Calculated properties

According to r2SCAN+rVV10, a surface Mg atom (bonded to 4 O, and to 2 F of the adsorbate; 0.2 Å above the adsorbate-free surface's top heavy atom) beside reacted CF2 (split into CO (with O from the slab, on Mg) and 2 × F (on Mg)) on bare MgO(100) (coverage 0.71 per nm²) (remark: other products may be lower) has a smallest bond length d(Mg–O) of 2.03 angstrom, a d_max(Mg–O) of 2.35 angstrom, a minimum substrate–adsorbate bond length d(Mg–F) of 1.87 angstrom and a d_max(Mg–F) to the adsorbate of 2.37 angstrom.